Compound; Space group; Case; Theory; Remark; Result
β-Si3N4(0001) with 6.0 Cl and 6.0 NH per nm²; -; etch step (*N)2(*NH)SiCl + H2O(g) → (*N)2SiCl(OH)···*NH2 (H2O adding across the Si-N back bond (to *NH)), 1.50 nm² cell; RPBE//r2SCAN+rVV10; r2SCAN+rVV10 missed its lab check on barriers; "activation barrier (from the adsorbed state) 2.21 eV; transition-state energy (relative to the separated reactants) 2.23 eV"
α-cristobalite SiO2(101) with 4.9 single silanols per nm²; -; "reaction O-Co(iPr-amd)* + N2H4 → O-Co(NHNH2)* + HiPr-amd (co-reactant's ligand exchange; following O-H* + Co(iPr-amd)2 → O-Co(iPr-amd)* + HiPr-amd; the grafted Co is bonded to one O and one OH of the surface; iPr-amd = N,N'-diisopropylacetamidinato), 1.63 nm² cell"; r2SCAN+rVV10; "not checked against measurements; the reference surface isn't in its lowest form; the reference surface relaxed to a lower form"; "adsorption energy before reaction (negative if bound) -1.38 eV; reaction energy (from the separated reactants to the separated products) 0.56 eV; reaction energy (from the separated reactants to the separated products, at the best site found) 0.39 eV; reaction energy (from the separated reactants to the adsorbed products, before desorption) -1.24 eV; desorption energy of the gaseous product 1.79 eV"
amorphous oxide with a metal composition of In:Ga:Zn = 10:1:1; -; Zn atom (bonded to 4 O at 1.91 to 2.05 Å), quenched sample no. 6, free of defects; r2SCAN with semicore states; "such values missed their lab check; a learned potential made the glass"; quadrupole coupling C_Q of ⁶⁷Zn 26.7 MHz
C diffusion along the Σ11 (113)[1-10] symmetric tilt grain boundary in fcc Au; -; -; DFT-PBEsol; the same calculation in r2SCAN missed its lab check; "energy of the substitutional C above the most stable state of C there 0.50 eV; energy of the interstitial C above the most stable state of C there 0.00 eV"
free-standing (011) slab of polar orthorhombic (Pca21) HfO2 with 8 cation layers; -; polar c axis, 1×2 supercell, 3 F⁻ adsorbed on the positive surface and as many O replaced by F on the negative surface per 74 Å² cell; PBEsol on r2SCAN+rVV10 geometries; "not checked against measurements; includes the effect of the field from its faces' net charge; the bare film is only metastable; it may have no barrier to the lower form; only metastable"; energy change from the bare film (per pair of charges put on the faces, taking up HF and giving off H2O, negative if favorable) -3.129 eV
hydrogen adatom on Al-terminated RuAl(100) bearing 9.3 preadsorbed Al atoms per square nanometre; -; 1.07 nm² surface supercell; RPBE//rev-vdW-DF2; "the same calculation in rev-vdW-DF2 missed its lab check on clean surfaces; the clean surface was searched harder than the layer"; change in adsorption energy from the clean surface (positive if weaker) 0.23 eV
monoclinic gallia; -; (Fe_Ga–N_O) defect complex, charge +1, spin 5/2, on the Ga site with 6 O at a mean 2.00 Å and the O site with 3 Ga at a mean 1.87 Å, about Cs symmetry, nucleus: Fe with 5 O at 1.94 to 2.13 Å and 1 N at 2.09 Å, part of the defect and with the most spin; r2SCAN on HSE06 geometries; "transition-metal guests' couplings missed their lab check; the orbital term is left out, and may be large"; "isotropic ⁵⁷Fe hyperfine coupling a -16.1 MHz; axial ⁵⁷Fe hyperfine coupling b (A∥ = a + 2b) -0.33 MHz"
gallium(III) arsenide; -; point defect Ta_Ga, 1×10²⁰ cm⁻³ of defects in the +2 charge state, neglecting phonon-carrier scattering; PBEsol (partly with r2SCAN force constants) + T-matrix and Boltzmann transport; "the same calculation in r2SCAN missed its lab check on dopants that give free carriers; the defect's scattering is probably a little low; from a small supercell, whose images affect the defect strongly"; "mean phonon-defect scattering rate (0.5 THz) 0.14 ns⁻¹; mean phonon-defect scattering rate (1 THz) 3.8 ns⁻¹; mean phonon-defect scattering rate (1.5 THz) 72 ns⁻¹; mean phonon-defect scattering rate (2 THz) 93 ns⁻¹; mean phonon-defect scattering rate (3 THz) 55 ns⁻¹; mean phonon-defect scattering rate (4 THz) 100 ns⁻¹"
short-circuited capacitor of monoclinic P21/c HfO2 (001) between Ta-terminated TaN(111) electrodes; -; 8 cation planes thick, clamped to the polar phase's lattice, twofold axis a along the polar phase's long axis, rock-salt TaN strained to fit the film, abrupt single-domain model; spin-polarized r2SCAN+rVV10 on geometries relaxed without spin; "not checked against measurements; an electrode reconstructed in the reference capacitor"; energy relative to the same capacitor with a polar film 3 meV per formula unit
rutile TiO2; P42/mnm; Ir on Ti's site, charge +1, spin 1, about D2h symmetry, nucleus: Ti with 6 O at 1.88 to 2.05 Å, 3.61 Å from the atom with the most spin, mean of 4 alike; r2SCAN on HSE06 geometries; not checked against measurements; quadrupole coupling eQVzz/h of ⁴⁷Ti -18.3 MHz
an O vacancy with added 2 H near the interface of amorphous La2O3 on amorphous SiO2; -; 1.8 Å into the amorphous La2O3 from interface 1; DFT-HSE06; one site in one model; net spin moment (charge state 0) 0.00 μB
rhombohedral lanthanum aluminum oxide; R-3c, rhombohedral; P diffusing interstitially, path: the lowest for long-range travel, charge -1; DFT-HSE06; "rough, as the host's stress is far from linear; depends on the cell's size; a rival form or path lies close; not checked against measurements"; "migration volume (positive if pressure raises the barrier) 6.3 Å³; slope of the migration barrier with tensile biaxial strain in the (001) plane -74 meV/%; slope of the migration barrier with tensile strain under uniaxial stress along [100] (minimum over orientations) -54 meV/%; slope of the migration barrier with tensile strain under uniaxial stress along [100] (maximum over orientations) 3 meV/%"
HZO; Pc, monoclinic; (Ga_Hf–W_Hf) defect complex, ordered alloy, ground-state structure in each charge state; DFT-r2SCAN; not checked against measurements; "lowest principal value of the elastic dipole (positive if it expands the crystal) (charge +1, Fermi level at the valence band top) -12.7 eV; middle principal value of the elastic dipole (positive if it expands the crystal) (charge +1, Fermi level at the valence band top) -11.0 eV; highest principal value of the elastic dipole (positive if it expands the crystal) (charge +1, Fermi level at the valence band top) 1.1 eV"
clean (10-10) surface of AlN; -; "C atom (in C2H6N; bonded to 3 H and N; C-N 1.45 Å; one of 2 alike) of reacted Sn(NMe2)4 (split into C4H12N2Sn (on Al and N), C2H6N (on Al and N) and C2H6N (on Al)), adsorbed at a surface density of 0.59 × 10¹⁴ per cm²"; r2SCAN ΔSCF on r2SCAN+rVV10 geometries; "its lab check passed, but had no case like this; other products may be lower"; core-level C 1s binding energy (from the vacuum level of the adsorbate-free surface, calibrated to one measured line) 290.58 eV
reaction Ir(C2H4)2(Cp)* → Ir(cyclo[CCHCHCHCH])(C2H4)2* + H* on Ir(211) precovered with 1.6 (Cp) per nm²; -; 1.82 nm² surface supercell; r2SCAN+rVV10//rev-vdW-DF2; "the same calculation in rev-vdW-DF2 missed its lab check on clean surfaces' barriers; an adsorbate's ring lies on the surface, and has nearly left its metal"; activation barrier from the adsorbed reactant 0.32 eV
tetragonal lead titanium oxide; -; point defect Mn_i; r2SCAN with HSE06 band edges; "a lower state may be missing; less sure for a partly filled d or f shell; the host's gap is unsure"; "transition level above valence band (+3/+2) 1.71 eV; transition level below conduction band (+3/+2) 1.35 eV; transition level above valence band (+2/+1) 2.95 eV; transition level below conduction band (+2/+1) 0.10 eV"
H-saturated Ge(100)-(2×1) dimer surface, one H per dimer atom; -; reaction Ge-H* + Zr(NMe2)4 → Ge-NMe2* + ZrH(NMe2)3 (ligand's swap with surface hydrogen), surface cell area 1.28 nm²; ωB97M-V//r2SCAN+rVV10; not checked against measurements; "adsorption energy before reaction (negative if bound) -0.81 eV; reaction energy (from the separated reactants to the separated products) 0.73 eV; reaction energy (from the separated reactants to the adsorbed products, before desorption) -0.56 eV; desorption energy of the gaseous product 1.29 eV"
a-HfO2 on a-In2O3; -; "added N atom (bonded to 2 O at 1.31 to 1.33 Å and 1 Hf at 2.21 Å; 0.6 Å into the amorphous In2O3 from the interface) at an O vacancy with 2 N in place of 2 O beside it (charge +5; spin moment 1 μB; 0.7 Å into the amorphous In2O3 from the interface) in a stack"; DFT-HSE06; "one small model of the interface; includes a wider rearrangement of the stack; an unsure alignment; atoms move off their sites; the defect has rebonded away from its first site"; intrinsic-atomic-orbital (IAO) charge of N (ground state) 0.16 e
amorphous Ga-Zn oxide (Ga:Zn = 2:1); -; "Zn atom (neighbours O at 1.92, 2.07, 2.08 and 2.11 Å; nearest metal Zn at 2.86 Å; 4.23 Å from the defect) at an O vacancy holding one H (charge 0; as H on metal; the missing O was bonded to 2 Ga and 1 Zn; nearest metals Zn at 1.7 Å, Ga at 2.1 Å, Ga at 2.5 Å, Ga at 3.0 Å and Ga at 3.2 Å)"; DFT-r2SCAN; "a learned potential made the glass; it may ionize in a larger cell; this form is never the stable one in HSE06"; "net s spin on the atom (in its PAW sphere) 0.001 electrons; net p spin on the atom (in its PAW sphere) 0.000 electrons; net d spin on the atom (in its PAW sphere) 0.000 electrons"
N2 on (0001)-oriented ruthenium with a preadsorbed MeCp density of 1.9 × 10¹⁴ cm⁻²; -; 1.59 nm² surface supercell; optB88-vdW//rev-vdW-DF2; the same calculation in rev-vdW-DF2 missed its lab check on clean surfaces; adsorption energy (negative if bound) -0.83 eV
monoclinic ZrO2; P21/c; N on O's site next to N on O's site, charge +1, spin 1/2, on the O site with 3 Zr at a mean 2.09 Å and the O site with 3 Zr at a mean 2.09 Å, about C1 symmetry, nucleus: Zr with 6 O at 2.04 to 2.30 Å and 1 N at 2.22 Å, 3.07 Å from the atom with the most spin; PBEsol on HSE06 geometries; "the isotropic part is numerically unsure by about 3 MHz; the isotropic part lacks core polarization"; isotropic ⁹¹Zr hyperfine coupling a -53.5 MHz
amorphous ternary oxide containing indium and gallium in a mole ratio of 3 to 1; -; "O atom (bonded to 2 In and 2 Ga; 3.22 Å from the defect) at an O vacancy (charge +2; the missing O was bonded to 2 In and 2 Ga; nearest metals Ga at 2.2 Å, Ga at 2.3 Å, In at 2.3 Å, In at 2.4 Å and Ga at 3.6 Å)"; LAK on r2SCAN geometries; "such values missed their lab check; a learned potential made the glass"; quadrupole coupling C_Q of ¹⁷O 3.02 MHz
unfunctionalized (0001) face of hexagonal La2O3; -; "surface O atom (bonded to 4 La; 0.7 Å below the adsorbate-free surface's top heavy atom) beside intact adsorbed aniline, adsorbed at a surface density of 0.83 × 10¹⁴ per cm²"; PBEsol ΔSCF on r2SCAN+rVV10 geometries; "its lab check passed, but had no case like this; the substrate's O line converged slowly; a little less sure, as it converged slowly"; core-level O 1s binding-energy shift (relative to the substrate's own line) -0.18 eV
the reactant complex of the gas-phase protolysis RhCl(CO)2 + CH3CH2OH → Rh(CH3CH2O)(CO)2 + HCl; -; singlet; r2SCAN-D4//ωB97X-D3(BJ); not checked against measurements; enthalpy at 298 K relative to the separated reactants -126.0 kJ/mol